[PBEsol on HSE06 geometries] BN (space group F-43m), Cr on B's site, charge -1, spin 2, about Cs symmetry, nucleus: B with 4 N at 1.50 to 1.59 Å, 2.59 Å from the atom with the most spin (remark: the sign means little, as η is near 1): quadrupole coupling eQVzz/h of ¹¹B = -0.47 MHz